{"compound": "cubic boron phosphide", "system": "Cr replacing B, neutral, 3 unpaired electrons", "method": "PBEsol", "remark": "rough, as its electronic state depends on the k-points; sensitive to a small gap between the defect's levels", "harmonic chromium–phosphorus stretch constant for the 4 closest phosphorus atoms [eV/Å²]": 14.2}